DFT results

CdTe (pressure: 4 GPa) was studied in GGA-PBEsol, where its mean electron mass equals 0.07 electron masses. In experiments on CdTe (zincblende, F-43m) at ambient pressure, the electron mass is 0.1 m_e.